Q: What does r²SCAN give for zinc on the Ru sublattice at the Σ3 (112)[1-10] symmetric tilt grain boundary in RuAl with the CsCl structure (solute coverage of 1.15 nm⁻²) (remark: not checked against measurements)?
A: The energy of segregation from the same kind of site in bulk RuAl to the most stable site (negative if bound) is -0.32 eV.